DFT results

The etch step (*O)SiF3 + Cl2(g) → *OCl + SiClF3(g) (Cl2 breaking the last Si-O back bond; once the site has reacted with 1 HF) on low quartz SiO$_2$(0001) with 9.7 F per square nanometre (1.44 nm² cell) was studied in ωB97M-V//r2SCAN+rVV10 (remark: not checked against measurements), where its adsorption energy E$_{ads}$ prior to reaction, with negative values for exothermic adsorption equals -0.23 eV, its energy of the separated products relative to the separated reactants equals 1.51 eV, its reaction energy before product desorption, relative to the separated reactants equals 1.29 eV and its ΔE$_{des}$ of the gaseous product equals 0.23 eV.